Relaxed structures from a DFT study of Ga substituting for Al at the Σ9 (221)[1-10] symmetric tilt grain boundary in fcc Al; one Ga atom per 0.48 nm² of boundary, pulled along its normal at 0 K with the lateral lattice held, 80-site bicrystal 5.6 Å across at its narrowest with boundaries 14 Å apart

They can include metastable forms, forms that only their symmetry keeps from distorting, and reference structures, such as a clean host or a free molecule. Many lattices were held, and may come from another functional. Learned potentials proposed many of the starting structures, and made any amorphous part.

A periodic cell (78 Al and 2 Ga atoms), relaxed in PBEsol with the lattice held, which leaves a tensile stress of 6.9 GPa along z:
80
Lattice="5.6798 0 0 2.8399 8.5197 0 0 0 30.0992" pbc="T T T"
Ga 4.254 5.033 0.646
Al 7.094 5.027 0.639
Al 2.834 7.384 1.42
Al 5.675 7.383 1.42
Al 1.415 1.357 1.924
Al 4.255 1.35 1.941
Al 2.835 3.678 2.804
Al 5.675 3.677 2.802
Al 7.094 6.045 3.59
Al 4.254 6.051 3.613
Al 2.834 8.482 4.179
Al 5.674 8.481 4.182
Al 1.413 2.319 4.977
Al 4.253 2.319 4.985
Al 5.673 4.682 5.749
Al 2.833 4.682 5.753
Al 4.251 7.087 6.411
Al 7.092 7.089 6.404
Al 2.832 0.941 7.126
Al 5.672 0.941 7.129
Al 1.41 3.307 7.909
Al 4.251 3.308 7.91
Al 2.83 5.68 8.633
Al 5.67 5.682 8.625
Al 4.249 8.087 9.287
Al 7.089 8.087 9.283
Al 2.829 1.931 10.051
Al 5.669 1.931 10.06
Al 4.248 4.288 10.856
Al 7.089 4.288 10.856
Al 2.828 6.725 11.446
Al 5.668 6.719 11.423
Al 1.409 0.572 12.236
Al 4.248 0.572 12.234
Al 2.83 2.9 13.096
Al 5.67 2.893 13.114
Al 4.248 5.388 13.616
Al 7.089 5.387 13.616
Al 2.829 7.745 14.399
Ga 5.669 7.738 14.396
Al 1.417 3.462 15.691
Al 4.253 3.462 15.692
Al 2.834 1.104 16.469
Al 5.674 1.114 16.484
Al 4.251 7.158 17.024
Al 7.097 7.159 17.024
Al 2.834 4.822 17.832
Al 5.673 4.826 17.833
Al 1.415 2.463 18.65
Al 4.253 2.464 18.65
Al 2.834 0.038 19.253
Al 5.673 0.037 19.251
Al 4.253 6.188 20.022
Al 7.093 6.188 20.022
Al 2.834 3.831 20.799
Al 5.673 3.83 20.797
Al 1.414 1.427 21.465
Al 4.255 1.427 21.467
Al 2.835 7.57 22.176
Al 5.675 7.57 22.175
Al 4.256 5.208 22.96
Al 7.095 5.208 22.959
Al 2.835 2.832 23.67
Al 5.676 2.833 23.673
Al 1.418 0.428 24.339
Al 4.257 0.428 24.336
Al 2.838 6.591 25.114
Al 5.677 6.59 25.114
Al 1.418 4.222 25.885
Al 4.257 4.221 25.885
Al 2.839 1.795 26.486
Al 5.677 1.795 26.486
Al 4.258 7.952 27.303
Al 7.098 7.956 27.303
Al 2.834 5.62 28.116
Al 5.681 5.62 28.114
Al 1.417 3.142 28.651
Al 4.258 3.154 28.668
Al 2.839 0.794 29.445
Al 5.675 0.795 29.446

A periodic cell (78 Al and 2 Ga atoms), relaxed in PBEsol with the lattice held, which leaves a tensile stress of 7.4 GPa along z:
80
Lattice="5.6798 0 0 2.8399 8.5197 0 0 0 30.9276" pbc="T T T"
Ga 4.259 4.922 0.486
Al 7.098 4.917 0.483
Al 2.837 7.177 1.615
Al 5.679 7.176 1.616
Al 1.418 1.176 2.082
Al 4.258 1.178 2.089
Al 2.838 3.618 2.682
Al 5.68 3.617 2.683
Al 7.098 5.864 3.837
Al 4.258 5.865 3.85
Al 2.838 8.369 4.343
Al 5.678 8.369 4.343
Al 1.419 2.325 4.951
Al 4.258 2.326 4.96
Al 2.836 4.579 6.067
Al 5.678 4.579 6.064
Al 4.258 7.056 6.597
Al 7.098 7.057 6.594
Al 2.837 0.994 7.17
Al 5.678 0.995 7.169
Al 1.415 3.258 8.276
Al 4.256 3.259 8.275
Al 5.675 5.717 8.847
Al 2.835 5.716 8.851
Al 4.255 8.195 9.378
Al 7.096 8.194 9.376
Al 2.835 1.927 10.486
Al 5.674 1.926 10.496
Al 4.254 4.404 11.102
Al 7.094 4.403 11.101
Al 2.834 6.91 11.606
Al 5.673 6.909 11.593
Al 1.412 0.636 12.764
Al 4.253 0.636 12.766
Al 2.833 3.077 13.356
Al 5.673 3.078 13.363
Al 4.252 5.598 13.828
Al 7.094 5.598 13.827
Al 2.834 7.856 14.963
Ga 5.672 7.851 14.963
Al 1.415 3.56 15.919
Al 4.253 3.559 15.919
Al 2.833 1.337 17.09
Al 5.673 1.336 17.09
Al 4.253 7.349 17.549
Al 7.096 7.349 17.549
Al 2.834 4.898 18.079
Al 5.674 4.897 18.082
Al 1.414 2.681 19.318
Al 4.254 2.681 19.318
Al 2.834 0.158 19.81
Al 5.674 0.158 19.805
Al 4.253 6.17 20.371
Al 7.094 6.17 20.371
Al 2.835 3.951 21.563
Al 5.675 3.952 21.562
Al 1.414 1.461 22.057
Al 4.255 1.462 22.057
Al 2.835 7.503 22.593
Al 5.675 7.503 22.597
Al 4.256 5.274 23.778
Al 7.097 5.275 23.78
Al 2.836 2.796 24.317
Al 5.677 2.796 24.317
Al 1.417 0.305 24.812
Al 4.256 0.306 24.811
Al 2.837 6.607 26.004
Al 5.678 6.606 26.003
Al 1.417 4.1 26.568
Al 4.257 4.1 26.565
Al 2.837 1.576 27.057
Al 5.677 1.576 27.057
Al 4.257 7.878 28.292
Al 7.097 7.878 28.295
Al 2.835 5.427 28.825
Al 5.679 5.427 28.825
Al 1.418 2.92 29.282
Al 4.258 2.921 29.285
Al 2.838 0.697 30.454
Al 5.676 0.697 30.454

A periodic cell (78 Al and 2 Ga atoms), relaxed in PBEsol with the lattice held, which leaves a tensile stress of 7.9 GPa along z:
80
Lattice="5.6798 0 0 2.8399 8.5197 0 0 0 31.7561" pbc="T T T"
Ga 4.256 4.823 0.394
Al 7.095 4.808 0.385
Al 2.831 6.945 1.803
Al 5.677 6.947 1.799
Al 1.415 0.983 2.152
Al 4.256 0.989 2.157
Al 2.83 3.512 2.587
Al 5.676 3.512 2.588
Al 4.253 5.637 4.085
Al 7.092 5.639 4.083
Al 2.836 8.248 4.464
Al 5.676 8.246 4.463
Al 1.413 2.325 4.908
Al 4.252 2.327 4.911
Al 2.832 4.44 6.396
Al 5.672 4.438 6.395
Al 4.256 7.018 6.765
Al 7.097 7.019 6.764
Al 2.836 1.07 7.182
Al 5.676 1.071 7.183
Al 1.413 3.184 8.673
Al 4.253 3.185 8.672
Al 2.832 5.756 9.092
Al 5.673 5.756 9.091
Al 4.257 8.335 9.46
Al 7.097 8.335 9.459
Al 2.837 1.927 10.945
Al 5.676 1.929 10.95
Al 4.253 4.526 11.39
Al 7.093 4.527 11.392
Al 2.837 7.137 11.772
Al 5.676 7.14 11.771
Al 1.413 0.744 13.27
Al 4.259 0.743 13.272
Al 2.834 3.266 13.7
Al 5.674 3.275 13.703
Al 4.253 5.829 14.052
Al 7.099 5.829 14.053
Al 2.837 7.962 15.473
Ga 5.675 7.951 15.464
Al 1.416 3.684 16.249
Al 4.255 3.682 16.248
Al 2.835 1.593 17.704
Al 5.675 1.575 17.678
Al 4.254 7.547 18.038
Al 7.093 7.547 18.035
Al 2.836 5.017 18.423
Al 5.676 5.012 18.429
Al 1.415 2.907 19.971
Al 4.259 2.906 19.972
Al 5.673 0.281 20.34
Al 2.834 0.277 20.354
Al 4.257 6.178 20.765
Al 7.097 6.176 20.763
Al 2.838 4.085 22.291
Al 5.678 4.088 22.294
Al 1.413 1.497 22.64
Al 4.256 1.497 22.645
Al 2.835 7.429 23.04
Al 5.676 7.43 23.047
Al 4.256 5.338 24.567
Al 7.097 5.336 24.574
Al 2.837 2.75 24.97
Al 5.679 2.749 24.974
Al 1.415 0.158 25.32
Al 4.254 0.162 25.324
Al 2.835 6.59 26.852
Al 5.675 6.588 26.851
Al 1.418 3.965 27.275
Al 4.257 3.971 27.26
Al 2.834 1.342 27.642
Al 5.678 1.339 27.644
Al 4.256 7.755 29.185
Al 7.096 7.751 29.19
Al 2.838 5.22 29.58
Al 5.676 5.22 29.576
Al 1.417 2.672 29.939
Al 4.256 2.654 29.908
Al 2.837 0.563 31.365
Al 5.675 0.564 31.364

A periodic cell (78 Al and 2 Ga atoms), relaxed in PBEsol with the lattice held, which leaves a tensile stress of 8.6 GPa along z:
80
Lattice="5.6798 0 0 2.8399 8.5197 0 0 0 32.5845" pbc="T T T"
Al 7.097 4.847 0.458
Ga 4.257 4.856 0.47
Al 2.832 6.89 1.993
Al 5.678 6.891 1.994
Al 1.415 0.93 2.206
Al 4.255 0.939 2.209
Al 2.83 3.482 2.662
Al 5.678 3.482 2.665
Al 4.251 5.575 4.28
Al 7.091 5.577 4.28
Al 2.833 8.234 4.615
Al 5.673 8.233 4.615
Al 1.412 2.325 5.008
Al 4.25 2.329 5.011
Al 2.831 4.405 6.62
Al 5.672 4.406 6.62
Al 4.253 7.014 6.949
Al 7.094 7.015 6.949
Al 2.832 1.103 7.332
Al 5.671 1.104 7.332
Al 1.413 3.167 8.936
Al 4.252 3.168 8.937
Al 2.831 5.776 9.322
Al 5.671 5.777 9.32
Al 4.252 8.386 9.649
Al 7.092 8.387 9.65
Al 2.833 1.943 11.257
Al 5.672 1.947 11.262
Al 4.251 4.558 11.656
Al 7.09 4.556 11.654
Al 2.832 7.214 11.99
Al 5.671 7.215 11.99
Al 1.407 0.787 13.605
Al 4.254 0.787 13.607
Al 2.829 3.331 14.059
Al 5.669 3.339 14.061
Al 4.248 5.898 14.278
Al 7.094 5.901 14.275
Al 2.832 7.947 15.812
Ga 5.67 7.934 15.801
Al 1.41 3.844 16.644
Al 4.247 3.848 16.643
Al 5.667 1.89 18.315
Al 2.828 1.912 18.35
Al 4.25 7.821 18.431
Al 7.088 7.82 18.427
Al 2.83 5.229 18.828
Al 5.67 5.221 18.836
Al 1.406 3.142 20.612
Al 4.251 3.139 20.614
Al 2.83 0.398 20.896
Al 5.67 0.406 20.872
Al 4.251 6.263 21.206
Al 7.092 6.261 21.206
Al 2.83 4.216 22.962
Al 5.67 4.219 22.964
Al 1.409 1.547 23.227
Al 4.252 1.547 23.232
Al 2.832 7.396 23.549
Al 5.672 7.392 23.556
Al 4.252 5.363 25.291
Al 7.092 5.36 25.297
Al 2.829 2.688 25.617
Al 5.671 2.687 25.622
Al 1.414 0.015 25.884
Al 4.254 0.018 25.886
Al 2.834 6.495 27.644
Al 5.674 6.492 27.644
Al 1.413 3.834 27.974
Al 4.252 3.839 27.953
Al 2.834 1.095 28.232
Al 5.678 1.091 28.235
Al 4.259 7.533 30.016
Al 7.098 7.525 30.023
Al 2.838 4.934 30.428
Al 5.677 4.932 30.423
Al 1.419 2.34 30.525
Al 4.259 2.322 30.494
Al 2.841 0.392 32.208
Al 5.678 0.394 32.206

A periodic cell (78 Al and 2 Ga atoms), relaxed in PBEsol with the lattice held, which leaves a tensile stress of 8.5 GPa along z:
80
Lattice="5.6798 0 0 2.8399 8.5197 0 0 0 33.4129" pbc="T T T"
Al 7.09 4.734 0.391
Ga 4.25 4.78 0.413
Al 2.826 6.777 1.979
Al 5.676 6.776 1.981
Al 1.411 0.835 2.152
Al 4.25 0.846 2.152
Al 2.827 3.397 2.601
Al 5.674 3.397 2.602
Al 4.248 5.498 4.268
Al 7.088 5.5 4.269
Al 2.828 8.194 4.558
Al 5.667 8.192 4.559
Al 1.409 2.297 4.974
Al 4.248 2.301 4.98
Al 2.826 4.366 6.617
Al 5.667 4.363 6.615
Al 4.243 6.99 6.898
Al 7.083 6.991 6.897
Al 2.824 1.057 7.292
Al 5.664 1.059 7.289
Al 1.405 3.121 8.892
Al 4.245 3.12 8.892
Al 2.823 5.869 9.273
Al 5.663 5.866 9.267
Al 4.24 8.483 9.672
Al 7.085 8.483 9.672
Al 2.824 2.003 11.342
Al 5.663 2.018 11.347
Al 4.242 4.614 11.464
Al 7.087 4.613 11.465
Al 5.66 7.323 12.042
Al 2.82 7.38 12.108
Al 1.397 1.191 13.805
Al 4.238 1.192 13.808
Al 4.23 5.575 14.121
Al 7.071 5.576 14.124
Al 2.818 3.323 15.317
Al 5.658 3.319 15.318
Al 2.818 7.72 15.439
Ga 5.658 7.703 15.454
Al 1.421 3.46 17.963
Al 4.26 3.459 17.959
Al 4.262 7.563 18.092
Al 7.114 7.562 18.1
Al 2.844 1.308 19.253
Al 5.684 1.313 19.256
Al 2.849 5.438 19.603
Al 5.688 5.436 19.6
Al 1.417 3.108 21.295
Al 4.258 3.105 21.301
Al 2.842 0.377 21.917
Al 5.682 0.377 21.918
Al 4.261 6.294 22.047
Al 7.102 6.293 22.046
Al 2.836 4.241 23.711
Al 5.676 4.243 23.709
Al 1.419 1.631 24.104
Al 4.259 1.63 24.109
Al 2.837 7.404 24.493
Al 5.679 7.405 24.492
Al 4.255 5.35 26.094
Al 7.095 5.347 26.101
Al 2.833 2.755 26.475
Al 5.676 2.754 26.474
Al 1.418 0.127 26.76
Al 4.257 0.133 26.765
Al 2.836 6.596 28.418
Al 5.677 6.595 28.418
Al 1.416 3.944 28.825
Al 4.256 3.955 28.799
Al 2.833 1.257 29.113
Al 5.678 1.257 29.112
Al 4.254 7.696 30.799
Al 7.094 7.69 30.805
Al 2.836 5.132 31.198
Al 5.672 5.132 31.199
Al 4.255 2.536 31.378
Al 1.415 2.567 31.429
Al 2.833 0.54 32.98
Al 5.672 0.541 32.98

A periodic cell (78 Al and 2 Ga atoms), relaxed in PBEsol with the lattice held, which leaves a tensile stress of 7.7 GPa along z:
80
Lattice="5.6798 0 0 2.8399 8.5197 0 0 0 34.2413" pbc="T T T"
Ga 3.534 5.1 1.289
Al 6.374 5.08 1.297
Al 0.692 0.97 1.48
Al 3.532 0.964 1.48
Al 4.952 7.205 2.582
Al 7.792 7.205 2.581
Al 2.115 3.118 2.918
Al 4.954 3.119 2.92
Al 6.377 5.455 4.609
Al 3.537 5.509 4.664
Al 4.958 8.191 5.199
Al 7.793 8.193 5.199
Al 3.536 2.275 5.364
Al 6.376 2.261 5.363
Al 2.118 4.307 7.004
Al 4.961 4.303 7.002
Al 3.538 6.931 7.384
Al 6.378 6.926 7.374
Al 2.119 1.091 7.774
Al 4.959 1.092 7.774
Al 3.542 3.146 9.318
Al 6.383 3.146 9.319
Al 2.124 5.831 9.72
Al 4.964 5.823 9.708
Al 3.54 8.453 10.088
Al 6.384 8.451 10.087
Al 2.125 1.957 11.729
Al 4.965 1.975 11.73
Al 3.542 4.563 11.894
Al 6.388 4.561 11.894
Al 4.968 7.235 12.417
Al 7.808 7.313 12.485
Al 0.709 1.132 14.177
Al 3.548 1.133 14.179
Al 3.553 5.559 14.509
Al 6.392 5.558 14.509
Al 2.13 3.284 15.62
Al 4.97 3.277 15.616
Ga 4.972 7.666 15.798
Al 7.812 7.684 15.792
Al 2.125 3.42 18.461
Al 4.965 3.417 18.458
Al 4.966 7.525 18.588
Al 7.806 7.519 18.623
Al 0.707 1.277 19.702
Al 3.547 1.277 19.701
Al 3.545 5.394 20.064
Al 6.383 5.395 20.065
Al 2.121 3.025 21.741
Al 4.961 3.006 21.752
Al 0.7 0.316 22.325
Al 3.538 0.317 22.324
Al 2.121 6.246 22.499
Al 4.961 6.246 22.499
Al 3.541 4.192 24.113
Al 6.38 4.193 24.113
Al 2.121 1.578 24.498
Al 4.96 1.575 24.502
Al 3.541 7.421 24.907
Al 6.381 7.419 24.904
Al 2.119 5.347 26.43
Al 4.958 5.348 26.428
Al 3.539 2.67 26.835
Al 6.38 2.672 26.832
Al 2.119 0.056 27.221
Al 4.96 0.055 27.222
Al 3.538 6.522 28.836
Al 6.378 6.52 28.835
Al 2.121 3.931 29.011
Al 4.959 3.932 29.008
Al 0.699 1.242 29.581
Al 3.538 1.225 29.591
Al 4.956 7.375 31.269
Al 7.797 7.374 31.268
Al 2.117 2.968 31.633
Al 4.957 2.968 31.632
Al 3.535 5.243 32.739
Al 6.375 5.248 32.707
Al 0.698 0.83 32.878
Al 3.538 0.828 32.878

A periodic cell (78 Al and 2 Ga atoms), relaxed in PBEsol with the lattice held, which leaves a tensile stress of 8.7 GPa along z:
80
Lattice="5.6798 0 0 2.8399 8.5197 0 0 0 35.0697" pbc="T T T"
Ga 3.535 5.111 1.329
Al 6.375 5.091 1.355
Al 3.538 0.948 1.482
Al 0.699 0.956 1.487
Al 4.955 7.208 2.701
Al 7.796 7.208 2.699
Al 2.119 3.101 2.986
Al 4.957 3.101 2.986
Al 6.379 5.412 4.743
Al 3.539 5.489 4.819
Al 4.966 8.17 5.357
Al 7.8 8.171 5.356
Al 3.54 2.279 5.484
Al 6.38 2.262 5.481
Al 2.119 4.265 7.196
Al 4.964 4.264 7.192
Al 3.543 6.908 7.566
Al 6.383 6.901 7.556
Al 2.121 1.093 7.954
Al 4.96 1.095 7.953
Al 3.541 3.144 9.55
Al 6.381 3.138 9.554
Al 4.963 5.843 9.939
Al 2.123 5.852 9.951
Al 3.542 8.49 10.31
Al 6.385 8.487 10.309
Al 2.123 1.953 12.022
Al 4.962 1.969 12.026
Al 3.537 4.58 12.15
Al 6.384 4.581 12.15
Al 4.965 7.26 12.679
Al 7.805 7.34 12.758
Al 0.702 1.147 14.523
Al 3.541 1.147 14.525
Al 3.546 5.558 14.804
Al 6.385 5.558 14.806
Al 2.122 3.301 16.026
Al 4.963 3.292 16.02
Ga 4.965 7.655 16.174
Al 7.804 7.675 16.152
Al 2.121 3.412 18.924
Al 4.961 3.41 18.919
Al 4.961 7.543 19.028
Al 7.801 7.539 19.04
Al 0.702 1.283 20.236
Al 3.542 1.283 20.236
Al 3.539 5.408 20.546
Al 6.379 5.41 20.545
Al 4.956 3.042 22.314
Al 2.116 3.065 22.303
Al 0.695 0.342 22.896
Al 3.532 0.342 22.895
Al 2.117 6.246 23.029
Al 4.957 6.245 23.027
Al 3.534 4.237 24.721
Al 6.374 4.238 24.721
Al 2.113 1.604 25.096
Al 4.953 1.603 25.097
Al 3.533 7.417 25.497
Al 6.373 7.419 25.496
Al 2.112 5.356 27.081
Al 4.952 5.356 27.078
Al 3.532 2.652 27.48
Al 6.372 2.653 27.479
Al 2.111 0.018 27.855
Al 4.952 0.018 27.855
Al 3.532 6.529 29.548
Al 6.372 6.528 29.546
Al 2.113 3.911 29.682
Al 4.951 3.913 29.681
Al 0.691 1.205 30.265
Al 3.53 1.196 30.269
Al 4.953 7.364 32.03
Al 7.792 7.362 32.03
Al 2.109 2.967 32.341
Al 4.949 2.967 32.339
Al 3.531 5.228 33.544
Al 6.371 5.231 33.536
Al 0.689 0.84 33.657
Al 3.529 0.839 33.653

A periodic cell (78 Al and 2 Ga atoms), relaxed in PBEsol with the lattice held, which leaves a tensile stress of 9.6 GPa along z:
80
Lattice="5.6798 0 0 2.8399 8.5197 0 0 0 35.8982" pbc="T T T"
Ga 3.54 5.11 1.368
Al 6.38 5.091 1.408
Al 0.704 0.938 1.517
Al 3.543 0.927 1.509
Al 4.96 7.198 2.816
Al 7.801 7.198 2.815
Al 2.122 3.086 3.061
Al 4.962 3.086 3.063
Al 6.376 5.389 4.876
Al 3.536 5.482 4.972
Al 4.966 8.159 5.513
Al 7.798 8.159 5.512
Al 3.539 2.282 5.612
Al 6.38 2.264 5.608
Al 2.118 4.242 7.374
Al 4.963 4.24 7.37
Al 3.541 6.89 7.748
Al 6.381 6.882 7.737
Al 2.119 1.087 8.141
Al 4.959 1.091 8.139
Al 3.542 3.143 9.77
Al 6.382 3.139 9.772
Al 2.119 5.865 10.172
Al 4.959 5.859 10.163
Al 3.539 8.51 10.537
Al 6.383 8.509 10.535
Al 2.122 1.948 12.299
Al 4.962 1.96 12.306
Al 3.537 4.588 12.397
Al 6.381 4.588 12.4
Al 4.966 7.277 12.941
Al 7.806 7.335 13.01
Al 0.7 1.154 14.85
Al 3.542 1.153 14.852
Al 3.544 5.561 15.093
Al 6.383 5.562 15.095
Al 2.122 3.312 16.398
Al 4.962 3.304 16.398
Ga 4.964 7.649 16.538
Al 7.805 7.667 16.506
Al 2.125 3.407 19.379
Al 4.965 3.405 19.376
Al 4.964 7.552 19.503
Al 7.804 7.552 19.479
Al 0.705 1.293 20.767
Al 3.547 1.294 20.767
Al 3.542 5.405 21.041
Al 6.384 5.407 21.041
Al 2.125 3.09 22.857
Al 4.965 3.062 22.872
Al 0.7 0.356 23.463
Al 3.538 0.356 23.463
Al 2.122 6.246 23.571
Al 4.963 6.243 23.567
Al 3.541 4.261 25.316
Al 6.38 4.262 25.317
Al 2.118 1.621 25.691
Al 4.958 1.619 25.692
Al 3.54 7.418 26.095
Al 6.38 7.418 26.093
Al 2.118 5.355 27.715
Al 4.958 5.355 27.714
Al 3.54 2.632 28.116
Al 6.379 2.634 28.114
Al 4.957 8.511 28.492
Al 7.798 8.509 28.492
Al 3.537 6.53 30.243
Al 6.377 6.526 30.238
Al 2.122 3.896 30.345
Al 4.959 3.896 30.345
Al 0.694 1.191 30.933
Al 3.534 1.163 30.948
Al 4.96 7.359 32.77
Al 7.798 7.359 32.77
Al 2.116 2.953 33.041
Al 4.958 2.954 33.042
Al 3.539 5.213 34.307
Al 6.379 5.213 34.332
Al 0.697 0.842 34.434
Al 3.537 0.84 34.428

A periodic cell (78 Al and 2 Ga atoms), relaxed in PBEsol with the lattice held, which leaves a tensile stress of 9.7 GPa along z:
80
Lattice="5.6798 0 0 2.8399 8.5197 0 0 0 36.1053" pbc="T T T"
Ga 3.54 5.108 1.38
Al 6.379 5.09 1.427
Al 0.706 0.933 1.527
Al 3.545 0.92 1.516
Al 4.96 7.196 2.847
Al 7.801 7.196 2.845
Al 2.123 3.08 3.083
Al 4.963 3.079 3.086
Al 6.376 5.374 4.899
Al 3.535 5.493 5.011
Al 3.539 2.286 5.646
Al 6.381 2.265 5.64
Al 4.966 8.16 5.553
Al 7.797 8.161 5.55
Al 2.119 4.242 7.415
Al 4.964 4.24 7.411
Al 3.542 6.892 7.793
Al 6.383 6.882 7.782
Al 2.12 1.091 8.188
Al 4.96 1.097 8.184
Al 6.384 3.146 9.823
Al 3.544 3.155 9.818
Al 2.121 5.882 10.226
Al 4.961 5.876 10.217
Al 0.702 0.005 10.596
Al 3.546 0.004 10.593
Al 2.123 1.962 12.359
Al 4.963 1.977 12.368
Al 3.537 4.604 12.455
Al 6.382 4.606 12.457
Al 4.969 7.288 13.007
Al 7.809 7.365 13.095
Al 0.701 1.157 14.919
Al 3.542 1.156 14.921
Al 3.546 5.564 15.16
Al 6.385 5.564 15.164
Al 2.123 3.316 16.485
Al 4.962 3.305 16.48
Ga 4.965 7.651 16.626
Al 7.805 7.67 16.586
Al 2.127 3.405 19.496
Al 4.967 3.404 19.492
Al 4.965 7.553 19.632
Al 7.805 7.555 19.589
Al 0.707 1.296 20.901
Al 3.549 1.297 20.901
Al 3.544 5.403 21.168
Al 6.387 5.404 21.169
Al 2.132 3.093 22.996
Al 4.971 3.072 23.006
Al 0.706 0.361 23.606
Al 3.544 0.36 23.606
Al 2.128 6.246 23.709
Al 4.969 6.244 23.705
Al 3.547 4.264 25.462
Al 6.387 4.267 25.464
Al 2.125 1.623 25.841
Al 4.965 1.622 25.842
Al 3.547 7.415 26.244
Al 6.387 7.416 26.244
Al 2.124 5.349 27.872
Al 4.964 5.35 27.871
Al 3.547 2.623 28.274
Al 6.387 2.624 28.274
Al 4.964 8.501 28.65
Al 7.804 8.499 28.65
Al 3.543 6.522 30.41
Al 6.383 6.522 30.408
Al 2.127 3.888 30.509
Al 4.966 3.888 30.508
Al 0.7 1.175 31.107
Al 3.539 1.159 31.113
Al 4.967 7.359 32.948
Al 7.805 7.358 32.947
Al 2.122 2.947 33.214
Al 4.964 2.947 33.213
Al 3.546 5.21 34.485
Al 6.386 5.208 34.527
Al 0.704 0.839 34.621
Al 3.543 0.836 34.616

A periodic cell (78 Al and 2 Ga atoms), relaxed in RPBE with the lattice held, which leaves a tensile stress of 0.3 GPa along z:
80
Lattice="5.7459 0 0 2.8729 8.6188 0 0 0 27.9353" pbc="T T T"
Ga 4.303 5.256 0.619
Al 7.176 5.267 0.614
Al 2.865 7.601 1.229
Al 5.745 7.601 1.23
Al 1.432 1.472 1.808
Al 4.305 1.47 1.817
Al 2.863 3.793 2.572
Al 5.745 3.794 2.573
Al 4.304 6.214 3.315
Al 7.177 6.207 3.302
Al 2.868 0.015 3.896
Al 5.742 0.015 3.897
Al 1.431 2.379 4.617
Al 4.304 2.38 4.617
Al 2.868 4.771 5.298
Al 5.741 4.772 5.297
Al 4.304 7.191 5.969
Al 7.177 7.189 5.963
Al 2.869 0.955 6.638
Al 5.74 0.956 6.639
Al 1.432 3.351 7.329
Al 4.304 3.351 7.33
Al 2.869 5.736 8.005
Al 5.742 5.735 8
Al 4.304 8.153 8.672
Al 7.178 8.153 8.67
Al 2.869 1.926 9.35
Al 5.742 1.928 9.351
Al 1.431 4.292 10.071
Al 4.304 4.292 10.072
Al 2.868 6.718 10.667
Al 5.741 6.71 10.654
Al 1.428 0.512 11.395
Al 4.31 0.513 11.395
Al 2.869 2.836 12.15
Al 5.742 2.835 12.158
Al 4.299 5.323 12.741
Al 7.179 5.323 12.742
Ga 5.741 7.669 13.347
Al 2.868 7.658 13.354
Al 1.437 3.331 14.585
Al 4.308 3.332 14.585
Al 2.872 1.003 15.204
Al 5.744 1.01 15.211
Al 4.301 7.141 15.798
Al 7.185 7.141 15.798
Al 2.871 4.807 16.523
Al 5.744 4.815 16.521
Al 1.436 2.403 17.279
Al 4.309 2.404 17.278
Al 2.871 8.597 17.876
Al 5.744 8.597 17.869
Al 4.309 6.227 18.581
Al 7.182 6.227 18.581
Al 2.871 3.842 19.264
Al 5.744 3.842 19.261
Al 1.436 1.423 19.936
Al 4.308 1.423 19.936
Al 2.871 7.655 20.608
Al 5.744 7.657 20.607
Al 4.309 5.263 21.295
Al 7.181 5.264 21.296
Al 2.871 2.878 21.967
Al 5.744 2.878 21.967
Al 1.435 0.46 22.641
Al 4.308 0.459 22.639
Al 2.87 6.692 23.322
Al 5.743 6.692 23.321
Al 4.308 4.322 24.034
Al 7.181 4.322 24.028
Al 2.871 1.898 24.625
Al 5.744 1.898 24.625
Al 4.307 8.105 25.381
Al 7.18 8.113 25.379
Al 2.865 5.778 26.105
Al 5.75 5.778 26.104
Al 1.435 3.291 26.696
Al 4.308 3.298 26.701
Al 2.871 0.968 27.317
Al 5.742 0.969 27.317

A periodic cell (78 Al and 2 Ga atoms), relaxed in RPBE with the lattice held, which leaves a tensile stress of 2.8 GPa along z:
80
Lattice="5.7459 0 0 2.8729 8.6188 0 0 0 28.7734" pbc="T T T"
Ga 4.301 5.208 0.632
Al 7.175 5.221 0.63
Al 2.864 7.577 1.311
Al 5.741 7.576 1.308
Al 1.431 1.455 1.866
Al 4.303 1.451 1.878
Al 2.863 3.781 2.683
Al 5.743 3.781 2.682
Al 4.303 6.196 3.433
Al 7.175 6.188 3.414
Al 2.867 0.005 4.022
Al 5.74 0.005 4.023
Al 1.43 2.374 4.771
Al 4.303 2.375 4.774
Al 2.865 4.766 5.477
Al 5.74 4.767 5.475
Al 4.302 7.185 6.147
Al 7.175 7.184 6.141
Al 2.867 0.951 6.835
Al 5.74 0.952 6.837
Al 1.429 3.349 7.549
Al 4.302 3.35 7.551
Al 2.867 5.736 8.246
Al 5.74 5.735 8.239
Al 4.302 8.154 8.91
Al 7.177 8.154 8.909
Al 2.867 1.926 9.612
Al 5.74 1.927 9.616
Al 4.301 4.297 10.364
Al 7.174 4.296 10.364
Al 2.866 6.732 10.972
Al 5.738 6.725 10.953
Al 1.427 0.52 11.705
Al 4.307 0.52 11.704
Al 5.74 2.846 12.521
Al 2.867 2.85 12.508
Al 4.299 5.343 13.076
Al 7.177 5.344 13.076
Al 2.868 7.698 13.757
Ga 5.74 7.712 13.755
Al 1.435 3.377 15.02
Al 4.306 3.377 15.02
Al 2.869 1.029 15.71
Al 5.742 1.034 15.705
Al 4.3 7.163 16.289
Al 7.185 7.164 16.289
Al 2.869 4.82 17.045
Al 5.743 4.828 17.042
Al 1.432 2.424 17.812
Al 4.307 2.424 17.812
Al 5.742 8.612 18.423
Al 8.614 8.612 18.424
Al 4.307 6.232 19.153
Al 7.179 6.232 19.152
Al 2.87 3.847 19.86
Al 5.743 3.847 19.858
Al 1.434 1.428 20.536
Al 4.307 1.429 20.537
Al 2.869 7.658 21.223
Al 5.742 7.658 21.225
Al 4.307 5.263 21.935
Al 7.18 5.264 21.937
Al 2.869 2.874 22.624
Al 5.743 2.874 22.624
Al 1.434 0.455 23.302
Al 4.307 0.455 23.3
Al 2.871 6.689 24.008
Al 5.743 6.689 24.007
Al 4.309 4.309 24.737
Al 7.181 4.31 24.736
Al 2.87 1.878 25.348
Al 5.745 1.879 25.348
Al 4.307 8.094 26.118
Al 7.18 8.102 26.115
Al 2.864 5.758 26.87
Al 5.749 5.759 26.873
Al 4.308 3.273 27.45
Al 1.435 3.269 27.454
Al 2.872 0.926 28.14
Al 5.742 0.926 28.141
